Simulation summary

* a shorted capacitor of tetragonal (P4mm) BaTiO3 (001) between RuO2-ended SrRuO3(001) electrodes, 17 cation planes thick, ending in BaO, cubic perovskite SrRuO3 strained to fit the film, abrupt single-domain model, with Ca in place of all the outermost cations at its top interface, polarized toward the top interface: LDA on r2SCAN+rVV10 geometries (remark: not checked against measurements; sensitive to spin; a band edge may be pinned at the Fermi level) out-of-plane electric field in the film (negative if it opposes the polarization) -2.0 MV/cm
* zero-bias MIM junction of FE Hf₀.₅Zr₀.₅O₂(111) (Pca2_1) with Ru(0001) on both sides, 6 cation planes thick, ordered alloy, hcp Ru strained to fit the film, abrupt single-domain model, polarization counted from cubic fluorite, with Si in place of all the outermost cations at its top interface, polarized toward the top interface: LDA on r2SCAN+rVV10 geometries (remark: not checked against measurements; the film became distorted at an interface) out-of-plane electric field in the film (negative if it opposes the polarization) 2.7 MV/cm
* a shorted capacitor of polar (Pca21) Hf0.5Zr0.5O2 (001) between Rh(001) electrodes, 8 cation planes thick, ordered alloy, fcc Rh strained to fit the film, abrupt single-domain model, polarization counted from cubic fluorite: r2SCAN+rVV10 (remark: not checked against measurements; the electrode is strained by up to 6.2%; an electrode reconstructed) out-of-plane electric field in the film (negative if it opposes the polarization) 2.2 MV/cm
* (0001)-oriented wurtzite Al₀.₆₇Sc₀.₃₃N between shorted (111)-oriented aluminum electrodes, 8 cation planes thick, ordered alloy with zigzag chains of the rarer cation, fcc Al strained to fit the film, abrupt single-domain model, with 1/3 H added for each outermost cation at its top interface, polarized away from the top interface: RPBE on r2SCAN+rVV10 geometries (remark: not checked against measurements; an electrode reconstructed) out-of-plane electric field in the film (negative if it opposes the polarization) 0.8 MV/cm
* a shorted capacitor of monoclinic (P21/c) Hf0.5Zr0.5O2 (001) between Mo(110) electrodes, 8 cation planes thick, ordered alloy, clamped to the polar phase's lattice, twofold axis a along the polar phase's long axis, bcc Mo strained to fit the film, abrupt single-domain model: PBEsol on r2SCAN+rVV10 geometries (remark: not checked against measurements) out-of-plane electric field in the film (magnitude) 0.2 MV/cm
* FE PbTiO₃ (tetragonal, P4mm, (001) orientation) between the Ru-terminated faces of two RuAl(001) electrodes shorted together, single-domain TiO₂-terminated slab, 17 cation layers thick, CsCl-type RuAl constrained to the slab's in-plane lattice, abrupt contacts: r2SCAN+rVV10 (remark: not checked against measurements; the electrode is strained by up to 8.0%; carriers spilled into the film in r2SCAN+rVV10, so barriers and fields reflect a pinned band edge, not the interface) out-of-plane electric field in the film (negative if it opposes the polarization) -2.9 MV/cm
* a shorted capacitor of polar (Pca21) ZrO2 (001) between Ti(0001) electrodes, 8 cation planes thick, hcp Ti strained to fit the film, abrupt single-domain model, polarization counted from cubic fluorite: PBEsol on r2SCAN+rVV10 geometries (remark: not checked against measurements; the film became distorted at an interface) out-of-plane electric field in the film (negative if it opposes the polarization) -0.3 MV/cm
* wurtzite-phase ZnO (0001) layer between two grounded Si-terminated CoSi₂ (111) contacts, t = 8 cation planes, CoSi₂ (C1, fluorite) strained to film, abrupt, single-domain: LDA on r2SCAN+rVV10 geometries (remark: not checked against measurements; an electrode reconstructed; carriers spilled into the film in r2SCAN+rVV10, so barriers and fields reflect a pinned band edge, not the interface) out-of-plane electric field in the film (negative if it opposes the polarization) 4.5 MV/cm
* a shorted capacitor of wurtzite AlN (0001) between Mo-ended MoN(0001) electrodes, 8 cation planes thick, NiAs-type MoN strained to fit the film, abrupt single-domain model: PBEsol on r2SCAN+rVV10 geometries (remark: not checked against measurements) out-of-plane electric field in the film (negative if it opposes the polarization) 3.6 MV/cm
* zero-bias MIM junction of FE HfO₂(001) (Pca2_1) with Ru(0001) on both sides, single-domain film of 8 cation planes, atomically sharp contacts to hcp ruthenium strained to match it, polarization with respect to the cubic fluorite phase: TASK on r2SCAN+rVV10 geometries (remark: not checked against measurements; the electrode is strained by up to 6.4%) out-of-plane electric field in the film (negative if it opposes the polarization) 1.6 MV/cm
* MFM capacitor of tetragonal (P4mm) PbTiO₃ (001) with its TiN(001) top and bottom electrodes shorted, 16 cation planes thick, ending in TiO2 below and PbO above, rock-salt TiN strained to fit the film, abrupt single-domain model, polarized away from the top interface: r2SCAN+rVV10 (remark: not checked against measurements; the electrode is strained by up to 8.1%; sensitive to the k-mesh; carriers spilled into the film in r2SCAN+rVV10, so barriers and fields reflect a pinned band edge, not the interface) out-of-plane electric field in the film (negative if it opposes the polarization) -0.6 MV/cm
* (0001)-oriented wurtzite Al₀.₆₇Sc₀.₃₃N between shorted (111)-oriented tantalum electrodes, 8 cation planes thick, ordered alloy with zigzag chains of the rarer cation, bcc Ta strained to fit the film, single domain: LDA on r2SCAN+rVV10 geometries (remark: not checked against measurements; the electrode is strained by up to 5.3%; an electrode reconstructed; an interface reacted) out-of-plane electric field in the film (negative if it opposes the polarization) -2.6 MV/cm